DFT results

formula	space group	theory	reflectance at a wavelength of 450 nm [%]	reflectance at a wavelength of 550 nm [%]	reflectance at a wavelength of 633 nm [%]	reflectance at a wavelength of 650 nm [%]
Y4Zn2In5	P2/m	r2SCAN	52	53	52	52
PdGa6Al	C2/m	r2SCAN	74	73	72	72
TaW2Mo	Imm2	r2SCAN	54	55	59	60
Tb4HfAl15	R-3m	r2SCAN	58	57	57	58
ordered Hf0.5Ti0.5Au2	P4/mmm	r2SCAN	47	50	49	49
Zr5O2	C2/c	r2SCAN	49	50	50	50
BaZnAsO	P-3m1	r2SCAN	27	25	26	26
Sr3Ga4Al2	C2/m	r2SCAN	57	57	54	53
Y2Mg3Ni2	Cmmm	r2SCAN	61	65	65	66
Sc4Ir2Au	R-3m	r2SCAN	38	52	51	51
BaNi4Si12	Im-3	r2SCAN	61	56	60	59
PtAgAu	P3m1	r2SCAN	56	64	67	67
Mg3Pd4Pt3P2	Cmmm	r2SCAN	57	60	64	63
NaHgSb	P63mc	r2SCAN+rVV10	56	52	49	48
Cs2In7Bi	P-4m2	r2SCAN	49	52	59	58
AgSn2	I4/mmm	r2SCAN	80	83	83	82